LAK on r²SCAN+rVV10 geometries predicts that N-doped HfS2 (P3̅m1), 1.04% N_S, 3.1×10²⁰ cm⁻³ (layered bulk, neutral dopants in a periodic supercell, undoped r2SCAN+rVV10 lattice parameters, without SOC) (remark: not checked against measurements) has a Fermi level position below the VBM in a rigid-band model of the undoped host with the same number of holes of 0.063 eV and a rigid-band density of states at the Fermi level of the undoped host at the same hole concentration of 4.7e+21 per eV per cm³.

RPBE + transition-state theory with a kT/h prefactor predicts that a non-defective Al-O bond near the Al2O3-on-In0.5Ga0.5As(001) interface (As-terminated) (1.7 Å into the amorphous Al2O3 from interface 1, the upper As-terminated (001) face of In0.5Ga0.5As against Al2O3, total charge 0, reaction: Al-O + H2 → Al-H + H-O) (remark: one path at one site in one model; may include a change elsewhere in the stack; not checked against measurements) has a lg(k_f/s⁻¹), ZPE-corrected, at 125 °C of 2.5, a lg(k_f/s⁻¹), ZPE-corrected, at 400 °C of 7.0, a log10(k_reverse [s⁻¹]) at 125 °C, incl. ZPE of -1.9 and a log10(k_reverse [s⁻¹]) at 400 °C, incl. ZPE of 4.4.

r²SCAN ΔSCF on r²SCAN+rVV10 geometries predicts that a surface Zr atom (bonded to 6 O, and to O of the adsorbate; 1.6 Å below the adsorbate-free surface's top heavy atom) beside adsorbed atomic O on OH-terminated m-ZrO2(-111) (4.5 bridging OH nm⁻²) (θ = 0.75 nm⁻²) (remark: its lab check passed, but had no case like this; a bond of the surface opens; less sure for a transition metal in a compound) has a Zr 3d5/2 CLS relative to the substrate component of -0.06 eV, an initial-state contribution to the Zr 3d5/2 core-level shift relative to the substrate peak of -0.16 eV and a Zr 3d5/2 XPS shift due to final-state effects, measured from the substrate's own peak of 0.10 eV.

PBEsol gives the band of the symmetric Ru-C stretch of CH3 bonded to three Ru (one mode per cell) at the reacting site after the step SiMe3* → SiMe2* + Me* (earlier: SiMe3(NMe2) dissociates at its bond to NMe2) on clean Ru(0001) surface (cell area 1.0 nm²) (remark: such values missed their lab check in r2SCAN+rVV10; the product may have lower forms) a wave number (harmonic) of 421 1/cm.

r²SCAN+rVV10 predicts that zinc blende GaN with Sr on 4.17% of the cation sites and Si on 4.17% of the cation sites (stress-free, one quasi-random Ga44Sr2Si2N48 cell) has an effective coordination number of N of 3.8 and an average bond length l_av of N of 1.938 Å.

r²SCAN+rVV10 predicts that the reaction O-H* + Co(acac)3 → O-Co(acac)2* + Hacac (first ligand exchange) on alpha-cristobalite SiO2 (101) surface, single silanol coverage 4.9 /nm² (1.63 nm² surface cell) (remark: not checked against measurements; a structure isn't fully relaxed) has an overall reaction energy at the best site found, separated reactants to separated products of -0.04 eV.

HSE06 ΔSCF on r²SCAN+rVV10 geometries predicts that a C atom (bonded to 3 H and N; one of 4 alike) of intact adsorbed SiH2(NMe2)2 on amorphous HfO2 surface at a coverage of 6.7 OH per nm² (θ = 0.84 nm⁻²) (remark: not checked against measurements; one small patch, and a learned potential made the glass) has a core-level C 1s binding-energy shift (relative to C bonded to 3 H and N in gaseous SiH2(NMe2)2) of -1.08 eV.

PBEsol on rescaled r²SCAN geometries predicts that a free-standing 1.79 nm thick (001) film of PtSi (Pnma) (24 atomic layers, both faces Si-terminated and cut 0.66 Å above the next Pt layer) (remark: this method missed its lab check on elements' work functions) has a work function of 4.81 eV.

rev-vdW-DF2 gives an ordered monolayer of the silanetriol C6H3F5O3Si (O-H* + R-Si(OH)3 → O-Si(OH)2R* + H2O, R = pentafluorophenyl) on OH-terminated 4H-SiC(0001), one OH per outermost Si atom (3.05 × 10¹⁴ molecules/cm², 1 per cell) (remark: not checked against measurements; on the hexagonally stacked one of this polytype's two terraces; the silanes aren't cross-linked) an energy change per molecule on reaction of the gas with the uncoated surface (negative if energy is released) of -0.70 eV and a monolayer formation energy per unit area from the uncoated surface and the gas (negative if favourable) of -2.1 eV/nm².

r²SCAN+rVV10 gives the band of the O-C stretch of CH3 bonded to O (one mode per cell) at the reacting site before the step OMe* + H* → MeOH (earlier: MeOH dissociates at a bond to H) on clean Ir(111) surface (cell area 1.0 nm²) (remark: such values missed their lab check in r2SCAN+rVV10) a wave number (harmonic) of 1038 1/cm.

r²SCAN gives tetragonal (P42/nmc) ZrO2 with Sc on 12.5% of the cation sites and compensating vacancies on 3.12% of the O sites (clamped to the polar phase's (001) plane at 0% biaxial strain, in its own lowest orientation, one quasi-random Zr28Sc4O62 cell) (remark: not checked against measurements) a mean optical dielectric constant of 4.94.

r²SCAN gives an excess oxygen atom in a-Ni50Zr50 (averaged over cells, most stable site half occupied in equilibrium with ideal triplet O2 gas) (remark: not checked against measurements; a site's energy may be too low, if the glass itself settled; a most stable site has a host atom moved to another place, and a lower one may have been missed; a learned potential made the glass) a log10 of the gas pressure in bar at 25 °C of -172.8, a log10 of the gas pressure in bar at 100 °C of -136.2 and a log10 of the gas pressure in bar at 400 °C of -71.5.

r²SCAN predicts that interstitial N at the coincidence interface of C54 TiSi2(001) with N-terminated wurtzite AlN(000-1) (most stable interstitial site, one solute atom per 0.79 nm², matched at 4:9 surface cells, rotated by 0.1°, AlN strained by 2.5% and 1.9%, with a the shortest axis and c the longest) (remark: not checked against measurements; an idealized interface, with no sites tried inside the AlN) has an interstitial segregation energy with respect to bulk TiSi2 (negative if segregation is exothermic) of -2.11 eV.

TASK on r²SCAN geometries gives the F-43m GaSb host with germanium incorporated at 1.56% of the antimony lattice positions (2.7×10²⁰ cm⁻³) (neutral dopants in a periodic supercell, lattice constants fixed at the undoped r2SCAN+rVV10 values, without SOC) (remark: not checked against measurements) a depth of the Fermi level below the VBM of 0.174 eV and a depth of the Fermi level below the CBM of 1.052 eV.

HSE06 ΔSCF on r²SCAN geometries predicts that the (Al_Ga + Sn_Ga) complex in monoclinic gallium(III) oxide (charge +1, on the Ga site with 6 O at 1.94 to 2.07 Å, atom: Al with 6 O at 1.86 to 2.05 Å, part of the defect) (remark: such values missed their lab check, which had only other elements) has an Al 2p BE shift referenced to the aluminum-on-gallium defect with charge 0 of 0.47 eV.

r²SCAN+rVV10//rev-vdW-DF2 predicts that the dissociation of adsorbed AlH(CH3)2 into adsorbed Al(CH3)2 and H on CH3-precovered Al/Sc-terminated Al3Sc(111) (8.6 CH3/nm²) (surface cell area 1.16 nm²) (remark: this method puts whole depositions too far uphill) has an energy of reaction with all species adsorbed separately of -0.04 eV.

PBE0-D3(BJ)/SMD//B3LYP-D4 predicts that Sn–O bond cleavage in Sn(OH)3-OSn(OH)3 (a cluster model of SnO2) by H3PO4 in aqueous solution (no further explicit waters, etchant at 1 mol/L, an alternative to the lowest path found, a path on which the metal first binds the new group) (remark: this method missed its lab check; the metal has fewer neighbors than in many solids, so may react far more easily than its film; the metal may hold too few waters; ωB97M-V's barriers on metals are below measured ones; forms with a further bridge, which can be much lower, were left out) has a Gibbs free energy barrier at 25 °C (largest rise from the reactants or any preceding minimum) of 44.4 kJ mol⁻¹.

HSE06 on r²SCAN geometries predicts that an O atom (neighbours Ga at 1.80 Å (which has 3 O), In at 2.10 Å (6 O), In at 2.24 Å (7 O); 2.86 Å from the defect) at an O vacancy with one H 2.4 Å away (charge 0; as H on metal; the missing O was bonded to 2 In and 1 Ga; the metals nearest to the vacant site are Ga at 1.7 Å, In at 2.0 Å, In at 2.6 Å, In at 3.1 Å and Ga at 3.5 Å) in amorphous oxide of In and Ga in the atomic ratio 1:2 (remark: not checked against measurements; a learned potential made the glass; this form is never the stable one in HSE06) has an A_iso(¹⁷O) of -49.5 MHz, a smallest-magnitude ¹⁷O A-tensor principal component of -38.9 MHz, a principal value of A(¹⁷O) with the second-largest magnitude of -39.2 MHz and a ¹⁷O hyperfine principal value (largest in magnitude) of -70.5 MHz.

HSE06//r²SCAN+rVV10 predicts that diamond(111), with one H on each top C atom, after replacing 13.7 H per nm² by F (0.88 nm² surface cell) (remark: r2SCAN+rVV10 missed its lab check on level shifts) has a vacuum level offset between the modified and unmodified surfaces (modified minus unmodified), referenced to the bulk-like region of the slab of 3.93 eV.

r²SCAN predicts that migration of the Nb interstitial in hafnium mononitride (#225) has a Bader charge of Nb in the lowest-energy configuration of 0.62 e, a m_Nb, lowest-energy state of 0 μ_B, a relaxation volume in the lowest-energy state of 28.3 Å³, a minimum Nb-N distance in the ground state of 2.06 Å and a minimum Nb-Hf distance in the ground state of 2.25 Å.

r²SCAN-D4//ωB97X-D3(BJ) predicts that the post-reactive complex in the gas-phase reaction of HfH2Cl2 with H2 to give HfH3Cl and HCl (total electron spin 0) (remark: not checked against measurements) has a relative enthalpy at 298 K (vs. separated reactants) of 185.1 kJ mol⁻¹.

HSE06 ΔSCF gives an O atom (bonded to 1 N at 1.31 Å and 2 In at 2.26 to 2.34 Å; bonded to the added N; 1.7 Å into the amorphous In2O3 from the interface) at an O vacancy with 2 N in place of 2 O beside it (charge +5; spin moment 1 μB; 0.7 Å into the amorphous In2O3 from the interface) in a stack of amorphous HfO2 on amorphous In2O3 (remark: atoms' shifts narrowly missed their lab check; one small model of the interface; the mean of any spin-split line; includes a wider rearrangement of the stack; an unsure alignment; atoms move off their sites; the defect has rebonded away from its first site) an O 1s binding energy shift with respect to the same atom without the defect of 1.89 eV.

transition-state theory on r²SCAN+rVV10 gives the reaction Si3H8(g) → Si2H5* + SiH3* (dissociative adsorption) at two top atoms that face each other across a trough (bare Si and bare Si) on H/Si(110) surface, H-covered everywhere but the reaction site (1.25 nm² surface cell) (remark: this method missed its lab check on barriers) a log10 k (s⁻¹) for barrier crossing from the adsorbed state, 400 °C of 9.8, a log10 k (s⁻¹) for barrier crossing from the adsorbed state, 600 °C of 10.5, a log10 k (s⁻¹) for barrier crossing from the adsorbed state, 800 °C of 11.0 and a log10 k (s⁻¹) for barrier crossing from the adsorbed state, 1000 °C of 11.3.

r²SCAN gives P substituting for Cu at the coincidence interface of Al-terminated θ-CuAl2(001) with Ta-terminated WC-type TaN(0001) (optimal segregation site, A = 1.08 nm² per solute, coincidence lattice of 3:15 surface meshes, azimuthal rotation 15°, TaN strained by 0.1% and -3.7%) (remark: an idealized interface, with no sites tried inside the TaN) a minimum P-Cu distance from the solute of 2.26 Å, a minimum P-Al distance from the solute of 2.38 Å, a Bader charge of the P solute of -2.12 e and a phosphorus solute atomic volume from Voronoi analysis of 15.4 Å³.

PBE0-D3(BJ)//ωB97X-D3(BJ) predicts that the formation of the CO⁺/LaCl3⁻ ion pair in electron collisions with free LaCl3(CO) molecules (remark: not checked against measurements) has a 0 K thermochemical limit for the reaction of 13.00 eV.

r²SCAN with HSE06 band edges predicts that interstitial Pt in wurtzite BeO (P63mc) (remark: a lower state may be missing; spin-orbit coupling matters here, and is left out; less sure for a partly filled d or f shell; an unsure finite-size correction; the host's gap may be too narrow) has an ε(2−/4−) − E_v of 8.88 eV and an E_c − ε(2−/4−) of 0.68 eV.

r²SCAN ΔSCF predicts that the (La_Al + O_i) complex in sapphire (aluminum oxide) (charge 0, atom: O with 3 Al at 1.83 to 1.96 Å and 1 La at 2.51 Å, 2.5 Å from the defect) (remark: such values missed their lab check) has an O 1s core-electron binding energy shift (ΔCEBE) relative to the pristine lattice of -0.76 eV, an initial-state contribution to the O 1s core-level shift relative to the perfect crystal of -0.61 eV and a ΔE_B(O 1s) due to final-state effects (vs. the pristine host) of -0.15 eV.

one-shot HSE06 on r²SCAN+rVV10 orbitals and geometries predicts that a free-standing (011) film of 8 cation layers cut from polar orthorhombic (Pca21) Hf0.5Zr0.5O2 (polar axis c, Hf and Zr in alternate planes, at -3% biaxial strain, with 1 × (OH⁻ added on the positive face and H⁺ added on the negative face) per 35 Å² cell) (remark: not checked against measurements; it may have no barrier to the lower form; only metastable) has a specific surface energy (mean of both faces, relative to the equally strained crystal and free H2O at 0 K) of 1.03 J/m^2 and an energy referenced to zero-strain bulk m-phase (P21/c) and free H2O at 0 K of 425.3 meV per cation.

r²SCAN+rVV10 gives the band of the umbrella of CH3 bonded to three Mo (mixed with the antisymmetric deformation of CH3 bonded to three Mo; one mode per cell) at the reacting site after the step AlMe2(OiPr) → AlMe(OiPr)* + Me* on clean Mo(110) surface (cell area 1.1 nm²) (remark: the product may have lower forms) a relative contribution of the named vibration to the band of 79 %.

r²SCAN+rVV10 gives a shorted capacitor of tetragonal (P4mm) PbTiO3 (001) on SrO-ended SrRuO3(001) and under Pd(001) (17 cation planes thick, ending in TiO2, cubic perovskite SrRuO3 and fcc Pd strained to fit the film, abrupt single-domain model, polarized away from the top interface, planes counted from the interface that the polarization points away from) (remark: not checked against measurements) a layer-averaged cation Bader charge (cation layer 7) of 2.31 e, a layer-averaged cation Bader charge (cation layer 8) of 1.43 e, a layer-averaged cation Bader charge (cation layer 9) of 2.31 e, a layer-averaged cation Bader charge (cation layer 10) of 1.43 e, a layer-averaged cation Bader charge (cation layer 11) of 2.31 e and a layer-averaged cation Bader charge (cation layer 12) of 1.43 e.

DD-RSH-CAM gives the Zn_Pb defect in orthorhombic perovskite PZO (#55) (lattice site 4g, 4 bonds to O averaging 2.50 Å) (remark: this charge state isn't settled) a shortest Zn–O bond length, q = +2 of 2.01 Å, a Δr(Zn) from the lattice site, q = +2 of 0.74 Å, a shortest Zn–O bond length, q = 0 of 2.00 Å, a Δr(Zn) from the lattice site, q = 0 of 0.53 Å, a shortest Zn–O bond length, q = -2 of 2.95 Å and a Δr(Zn) from the lattice site, q = -2 of 0.33 Å.

BEEF-vdW on rev-vdW-DF2 geometries predicts that an ordered monolayer of the phosphonic acid C12H27O3P (R-PO(OH)2 → RPO3* + H2, R = dodecyl) on bare Ag(111) surface (3.97 × 10¹⁴ molecules/cm², 2 per cell) (remark: not checked against measurements) has an energy change per molecule on reaction of the gas with the uncoated surface (negative if energy is released) of -0.11 eV and a substrate workfunction (WF) before SAM deposition of 4.67 eV.